Simulation summary

Formula  Space group  System  Theory  Remark  top zone-centre optical mode [cm^-1]
SrPbSn2O6  R3, No. 146  -  DFT-PBEsol  without LO-TO splitting  585
La2In3Sn  Cm, No. 8  -  PET-OMAD-S (machine-learned potential)  without LO-TO splitting  145
YCo2SiAs  I4mm  on the lattice of YCo2SiP  DFT-r2SCAN  without LO-TO splitting  427
magnesium telluride  R-3m, No. 166  +1% equibiaxial strain in (0001), other strain components zero  MACE-MPA-0+D3(BJ) (machine-learned potential)  without LO-TO splitting  247
CoAlSi  P21/m, No. 11  under 6 GPa pressure  MACE-MPA-0 (machine-learned potential)  without LO-TO splitting  442
KNa4F5  R-3m, No. 166  -  DFT-r2SCAN  without LO-TO splitting  388
Zr3Mg2  R-3m, No. 166  -  EAM (force field)  without LO-TO splitting  321
Ti2PdAgAl2  P-6m2  -  PET-OMAD-S (machine-learned potential)  without LO-TO splitting  314
Pb2GeSn  R-3m, No. 166  -  DFT-HSE06  without LO-TO splitting  236
RbAuS  Cmcm, No. 63  in the KAuS lattice  DFT-PBEsol  without LO-TO splitting  342
TiSi2C3  Pmm2, No. 25  -  DFT-PBEsol  without LO-TO splitting  820
NbRh2Hg  I4/mmm, No. 139  ε_biax = +2% in the (001) plane  DFT-r2SCAN  without LO-TO splitting  175
B20 RuGe  -  ε_biax = +0.75% in the (111) plane  DFT-r2SCAN  without LO-TO splitting  298
InAl3N3As  Pm, No. 6  under 16 GPa pressure  DFT-PBEsol  without LO-TO splitting  783
In2GaAlSb4  P3m1, No. 156  -  DFT-PBEsol  without LO-TO splitting  308
selenium dioxide  Pmc21, No. 26  +3% [010] uniaxial strain  PET-OMAD-S+D3(BJ) (machine-learned potential)  without LO-TO splitting  887